Calculated properties

Formula  Symmetry  Case  Functional  Remark  Result
cubic V6GeSb  #200  neutral Sb_{Ge}, 32-site supercell  PBEsol+DMFT  -  largest local d moment surviving at long times in the paramagnet 0.246 μ_B; highest instantaneous on-site magnetic moment of the d electrons 1.903 μ_B
rhombohedral Ni4ZnO8  #166  neutral Li_{i}, 26-site supercell  PBEsol+DMFT  not the ground state  largest local d moment surviving at long times in the paramagnet 1.803 μ_B; highest instantaneous on-site magnetic moment of the d electrons 1.862 μ_B
monoclinic LiFeSiO4  #7  neutral V_{O} (site 2 of 4), 28-site supercell  PBEsol+DMFT  -  largest local d moment surviving at long times in the paramagnet 4.717 μ_B; highest instantaneous on-site magnetic moment of the d electrons 4.743 μ_B
cubic CrMnIrSi  #216  (110) face, thickness t = 4.1 Å  PBEsol+DMFT  -  largest local d moment surviving at long times in the paramagnet 3.948 μ_B; highest instantaneous on-site magnetic moment of the d electrons 4.039 μ_B
tetragonal CoAlGe  #129  -  PBEsol+DMFT  -  largest local d moment surviving at long times in the paramagnet 0.116 μ_B; highest instantaneous on-site magnetic moment of the d electrons 1.316 μ_B; quasiparticle mass enhancement factor m*/mb 1.220
tetragonal NiGa2O4  #141  Pb_{Ga}, 1 of 8 replaced  PBEsol+DMFT  -  largest local d moment surviving at long times in the paramagnet 1.939 μ_B; highest instantaneous on-site magnetic moment of the d electrons 1.959 μ_B
cubic MnAl  #221  W_{Al}, x_W = 12.5%  PBEsol+DMFT  -  largest local d moment surviving at long times in the paramagnet 2.276 μ_B; highest instantaneous on-site magnetic moment of the d electrons 2.815 μ_B
triclinic Mn2CuAs2O8  #2  (001) face, thickness t = 6.2 Å  PBEsol+DMFT  -  largest local d moment surviving at long times in the paramagnet 4.845 μ_B; highest instantaneous on-site magnetic moment of the d electrons 4.860 μ_B
BaMnFeP2  -  film, in (100) orientation,, approximately 8 Å thick, with V on the outermost Mn sites  PBEsol+DMFT  -  largest local d moment surviving at long times in the paramagnet 1.789 μ_B; highest instantaneous on-site magnetic moment of the d electrons 2.477 μ_B
CoCr2Se4  C2/m  (001) surface, 10.9 Å film  PBEsol+DMFT  doubtful: the cells may differ in a second way, such as a distortion that only some of them made, so their differences needn't come from the stated change  largest local d moment surviving at long times in the paramagnet 2.678 μ_B; highest instantaneous on-site magnetic moment of the d electrons 3.073 μ_B
alpha-NiMoO4  C2/m  Pt substituting for Ni (site 2 of 2), 1 in 4  PBEsol+DMFT  -  largest local d moment surviving at long times in the paramagnet 1.850 μ_B; highest instantaneous on-site magnetic moment of the d electrons 1.899 μ_B
cubic TiAs  #198  -  PBEsol+DMFT  -  largest local d moment surviving at long times in the paramagnet 0.120 μ_B; highest instantaneous on-site magnetic moment of the d electrons 1.621 μ_B; quasiparticle mass enhancement factor m*/mb 1.164
FeAl5Cd  Ama2  -  PBEsol+DMFT  -  largest local d moment surviving at long times in the paramagnet 0.138 μ_B; highest instantaneous on-site magnetic moment of the d electrons 1.651 μ_B; quasiparticle mass enhancement factor m*/mb 1.143
orthorhombic Ti2ZnAl3  #65  (100) face, thickness t = 3.8 Å  PBEsol+DMFT  -  largest local d moment surviving at long times in the paramagnet 0.503 μ_B; highest instantaneous on-site magnetic moment of the d electrons 1.757 μ_B; quasiparticle mass enhancement factor m*/mb 1.351
cubic Ni3CuO  #221  neutral V_{O}, 40-site supercell  PBEsol+DMFT  -  largest local d moment surviving at long times in the paramagnet 0.458 μ_B; highest instantaneous on-site magnetic moment of the d electrons 1.051 μ_B
tetragonal MnCo4Ni4  #139  -  PBEsol+DMFT  -  largest local d moment surviving at long times in the paramagnet 3.152 μ_B; highest instantaneous on-site magnetic moment of the d electrons 3.420 μ_B
orthorhombic CrMo2Co5  #65  -  PBEsol+DMFT  -  largest local d moment surviving at long times in the paramagnet 0.637 μ_B; highest instantaneous on-site magnetic moment of the d electrons 2.092 μ_B; quasiparticle mass enhancement factor m*/mb 1.602
tetragonal NaPdTl2F6  #139  Ge_{Tl}, 1 of 6 replaced  PBEsol+DMFT  -  largest local d moment surviving at long times in the paramagnet 1.815 μ_B; highest instantaneous on-site magnetic moment of the d electrons 1.862 μ_B
NbW3Mo2C3  P3m1  V substituting for Nb, 1 in 4  PBEsol+DMFT  -  largest local d moment surviving at long times in the paramagnet 0.120 μ_B; highest instantaneous on-site magnetic moment of the d electrons 1.779 μ_B
hexagonal Sc2Co3Pt  #194  neutral Co_{Pt}, 36-site supercell  PBEsol+DMFT  -  largest local d moment surviving at long times in the paramagnet 0.370 μ_B; highest instantaneous on-site magnetic moment of the d electrons 1.493 μ_B
trigonal Ni3PtO8  #164  -  PBEsol+DMFT  -  largest local d moment surviving at long times in the paramagnet 0.000 μ_B; highest instantaneous on-site magnetic moment of the d electrons 1.206 μ_B
V2WFe  Fm-3m  -  PBEsol+DMFT  -  largest local d moment surviving at long times in the paramagnet 0.266 μ_B; highest instantaneous on-site magnetic moment of the d electrons 1.827 μ_B; quasiparticle mass enhancement factor m*/mb 1.301
tetragonal Fe5Si  #123  -  PBEsol+DMFT  -  largest local d moment surviving at long times in the paramagnet 2.024 μ_B; highest instantaneous on-site magnetic moment of the d electrons 2.443 μ_B
rhombohedral Mo2GaC  #160  -  PBEsol+DMFT  -  largest local d moment surviving at long times in the paramagnet 0.109 μ_B; highest instantaneous on-site magnetic moment of the d electrons 1.748 μ_B
hexagonal IrCo5  #189  -  PBEsol+DMFT  -  largest local d moment surviving at long times in the paramagnet 0.719 μ_B; highest instantaneous on-site magnetic moment of the d electrons 1.628 μ_B
L10 NbIr  -  Lu_{Nb}, x_Lu = 25%  PBEsol+DMFT  -  largest local d moment surviving at long times in the paramagnet 0.147 μ_B; highest instantaneous on-site magnetic moment of the d electrons 1.734 μ_B
hexagonal FeIrGa  #189  neutral Ir_{Ga}, 27-site supercell  PBEsol+DMFT  -  largest local d moment surviving at long times in the paramagnet 2.592 μ_B; highest instantaneous on-site magnetic moment of the d electrons 2.803 μ_B
Hf2CrN3  P-3m1  Co substituting for Cr, 1 in 8  PBEsol+DMFT  -  largest local d moment surviving at long times in the paramagnet 2.335 μ_B; highest instantaneous on-site magnetic moment of the d electrons 2.684 μ_B
monoclinic VPt2Se4Te2  #12  neutral Cu_{i}, 27-site supercell  PBEsol+DMFT  -  largest local d moment surviving at long times in the paramagnet 2.116 μ_B; highest instantaneous on-site magnetic moment of the d electrons 2.541 μ_B
FeB2  P63/mmc  (10-10) surface, 4.8 Å film  PBEsol+DMFT  -  largest local d moment surviving at long times in the paramagnet 0.676 μ_B; highest instantaneous on-site magnetic moment of the d electrons 1.797 μ_B; quasiparticle mass enhancement factor m*/mb 1.871
NiSiO3  C2/c  neutral O vacancy (site 3 of 3), 40-atom cell  PBEsol+DMFT  -  largest local d moment surviving at long times in the paramagnet 1.899 μ_B; highest instantaneous on-site magnetic moment of the d electrons 1.925 μ_B
tetragonal Tb2CoGa8  #123  Ge_{Ga} (site 2 of 3), x_Ge = 12.5%  PBEsol+DMFT  not the ground state  largest local d moment surviving at long times in the paramagnet 0.087 μ_B; highest instantaneous on-site magnetic moment of the d electrons 1.360 μ_B